DFT results

WC predicts that Ru₂Sc (P6₃/mmc) has an electronic density of states near the Fermi level (within about 0.4 eV) of 1.043 states/eV per atom.
rSCAN predicts that SnSi3 (P-4m2) has an electronic density of states near the Fermi level (within about 0.4 eV) of 0.343 states/eV per atom.
PBEsol predicts that the neutral lithium vacancy in MnLiO₂ (Fddd) (32-atom cell) has an average outward displacement of the defect's nearest neighbors of 0.137 Å and a maximum host-atom displacement Δr_max of 0.359 Å.
MACE-MPA-0 (machine-learned potential) predicts that Cs₂Te₃ (Cmc2₁) (remark: doubtful: it relaxed to a cell whose proportions differ from the given one's by over 8%) has a mean atomic volume of 49.5 Å3/atom.
PBE gives a neutral carbon-on-nitrogen antisite defect in Hf₂CN (R3̄m) (28-atom cell) an electronic density of states near the Fermi level (within about 0.4 eV) of 0.223 states/eV per atom.
r²SCAN predicts that a neutral Sb vacancy (site 3 of 5) in Ga6PSb5 (P1) (24-atom cell, from the pure elements) (remark: doubtful: it includes the strain energy of another functional's geometry) has an E_form of 2.50 eV.
r²SCAN gives the (112̄0) facet of GeSi₃C₃Sn (P3m1) (6.8 Å film) (remark: doubtful: it includes the strain energy of another functional's geometry) a surface energy γ of 1.01 J/m2.
PBEsol gives a neutral silicon-on-germanium antisite defect (next to 3 Si and 1 Sn) in ordered Sn₀.₂₅Si₀.₂₅Ge₀.₅ (R3m) (28-atom cell) an average outward displacement of the defect's nearest neighbors of -0.042 Å and a maximum host-atom displacement Δr_max of 0.043 Å.
PBE predicts that a neutral F vacancy (next to 1 Na and 1 Zr) in Na3ZrF8 (Cmcm) (24-atom cell, from the pure elements) has an E_form of 1.06 eV.
PET-OMat-S (machine-learned potential) gives the (111) facet of antifluorite K₂Se (12.9 Å film) a surface energy γ of 0.16 J/m2.
PBEsol predicts that the (100) facet of Si₃GeSn₂ (I4̄m2) (6.2 Å film, hydrogen-capped) has a γ (relative to bulk and molecular H₂) of 0.265 J/m2.
optB86b-vdW gives a (100) film of WMoSi4 (about 8 Å thick ({001} on the underlying tetragonal axes), with Ge for the outermost Si) an electronic density of states near the Fermi level (within about 0.2 eV) of 0.573 states/eV per atom.